{"formula": "amorphous La0.8Mg0.12Sr0.08O1.278N0.082", "xc": "r2SCAN+rVV10", "remark": "a learned potential made the glass", "density [g/cc]": 5.821, "elastic modulus [GPa]": 74.7, "average number of nearest neighbors per cation": 5.79, "average nearest-neighbor bond length [Å]": 2.413, "formation energy [eV/atom]": -3.34}
{"formula": "amorphous 60SiO2–40BaO (mol%)", "xc": "r²SCAN", "remark": "a learned potential made the glass", "static dielectric constant": 9.28}
{"formula": "amorphous Si0.64Al0.36O0.968N0.568", "xc": "r²SCAN", "remark": "a learned potential made the glass", "formation energy [eV/atom]": -2.204}
{"formula": "amorphous 62.3HfO2–22.7Y2O3–7.1Al2O3–7.8TiO2 (mol%)", "xc": "r²SCAN", "remark": "a learned potential made the glass", "static dielectric constant": 19.1}